{"compound": "ordered Hf0.75Ti0.25Al2", "space_group": "R3m, No. 160", "system": "Ti-site Nb, substituted fraction x = 1/4", "method": "OFR2", "DOS within ~0.4 eV of E_F [states/eV per atom]": 0.418}
{"compound": "Ge2Rh3Zr", "space_group": "P6_3/mmc, No. 194", "system": "Ge-site Si, substituted fraction x = 1/12", "method": "HSE", "DOS within ~0.4 eV of E_F [states/eV per atom]": 0.232}